First-principles data

| crystal | symmetry | system | theory | remark | result |
|---|---|---|---|---|---|
| α-Al$_{2}$O$_{3}$ | R$\bar{3}$c | nitrogen on the oxygen site complexed with the oxygen vacancy, charge 0, spin 1/2, about C1 symmetry, nucleus: O with 4 Al at 1.86 to 1.99 Å, 1.94 Å from the atom with the most spin, mean of 2 alike | DD-PBE0 on HSE06 geometries | - | isotropic part of the ¹⁷O hyperfine tensor -18.1 MHz; ¹⁷O dipolar hyperfine coupling T (A∥ = a$_{iso}$ + 2T) -4.24 MHz; electric quadrupole interaction constant eQV_zz/h of O-17 1.97 MHz; spin density integrated over the atom's Voronoi cell 0.035 electrons |
| sinoite (Si$_{2}$N$_{2}$O) | - | nitrogen vacancy, charge 0, spin 1/2, about C1 symmetry, nucleus: O with 2 Si at 1.63 to 1.64 Å, 3.88 Å from the atom with the most spin | DFT-HSE06 | a lower, rearranged state exists; the state is in doubt | isotropic part of the ¹⁷O hyperfine tensor -27.8 MHz; ¹⁷O dipolar hyperfine coupling T (A∥ = a$_{iso}$ + 2T) -2.24 MHz; electric quadrupole interaction constant eQV_zz/h of O-17 -5.60 MHz; η$_{Q}$ 0.06; spin density integrated over the atom's Voronoi cell 0.015 electrons; local s-channel spin population (PAW-sphere projection) 0.003 electrons |
| monoclinic HfO$_{2}$ | P2$_{1}$/c | tungsten interstitial defect, charge +3, spin 1/2, about C1 symmetry, nucleus: O with 1 W at 2.03 Å and 3 Hf at 2.14 to 2.22 Å, 2.03 Å from the atom with the most spin | r2SCAN on HSE06 geometries | in a test radical the isotropic part was over 25% off the all-electron value | isotropic part of the ¹⁷O hyperfine tensor -2.94 MHz; ¹⁷O dipolar hyperfine coupling T (A∥ = a$_{iso}$ + 2T) -4.40 MHz |
| bixbyite In$_{2}$O$_{3}$ | - | nitrogen interstitial defect, charge 0, spin 1/2, about C1 symmetry, nucleus: O with 4 In at 2.13 to 2.24 Å, 2.88 Å from the atom with the most spin | DFT-HSE06 | - | isotropic part of the ¹⁷O hyperfine tensor -5.62 MHz; ¹⁷O dipolar hyperfine coupling T (A∥ = a$_{iso}$ + 2T) -3.15 MHz; electric quadrupole interaction constant eQV_zz/h of O-17 1.62 MHz; η$_{Q}$ 0.62; spin density integrated over the atom's Voronoi cell 0.016 electrons; local s-channel spin population (PAW-sphere projection) 0.001 electrons |